Calculated properties

r2SCAN with half a core hole predicts that an O atom (neighbours In at 2.04 Å (which has 5 O), Zn at 2.07 Å (5 O), In at 2.09 Å (6 O)) in In-Zn-O in the amorphous phase (In:Zn at. ratio 1:2) (defect-free, melt-quenched sample 1, broadened by 1 eV, energy scale aligned to the experimental peak of ZnO) (remark: not checked against measurements; a learned potential made the glass) has an O K-edge XANES peak height (absolute cross section, peak 1 of 4) of 0.86 Mb, an O K-edge XAS intensity at the top of peak 2 of 4 (as a cross section) of 0.82 Mb, a maximum cross-section of the 3rd of 4 peaks in the O K-edge absorption spectrum of 0.83 Mb and a σ_peak (O K-edge, peak 4 of 4) of 0.75 Mb. LAK with a full core hole on r2SCAN geometries predicts that an O atom (neighbours Ga at 1.86 Å (which has 4 O), Ga at 1.91 Å (4 O), Zn at 2.05 Å (4 O), Zn at 2.05 Å (4 O); 3.43 Å from the defect) at an O vacancy (charge +2; the missing O was bonded to 1 Ga and 2 Zn; nearest metals Zn at 2.5 Å, Zn at 2.5 Å, Ga at 2.9 Å, Ga at 3.1 Å and Ga at 3.4 Å) in Ga-Zn-O in the amorphous phase (Ga:Zn at. ratio 1:2) (broadened by 1 eV, energy scale aligned to the experimental peak of ZnO) (remark: not checked against measurements; a learned potential made the glass; includes a lasting rearrangement of the glass) has an O K-edge XANES peak height (absolute cross section, peak 1 of 2) of 0.97 Mb and an O K-edge XAS intensity at the top of peak 2 of 2 (as a cross section) of 1.02 Mb. r2SCAN with half a core hole predicts that an O atom (neighbours Ga at 1.85 Å (which has 5 O), Ga at 1.90 Å (3 O), Zn at 1.97 Å (5 O); 3.24 Å from the defect) at an O vacancy (charge 0; the missing O was bonded to 3 Ga; nearest metals Ga at 1.5 Å, Ga at 1.7 Å, Ga at 2.9 Å, Ga at 3.0 Å and Zn at 3.5 Å) in Ga-Zn-O in the amorphous phase (Ga:Zn at. ratio 5:1) (broadened by 1 eV, energy scale aligned to the experimental peak of ZnO) (remark: not checked against measurements; a learned potential made the glass) has an O K-edge XANES peak height (absolute cross section, peak 1 of 3) of 0.85 Mb, an O K-edge XAS intensity at the top of peak 2 of 3 (as a cross section) of 1.38 Mb and a maximum cross-section of the 3rd of 3 peaks in the O K-edge absorption spectrum of 0.47 Mb.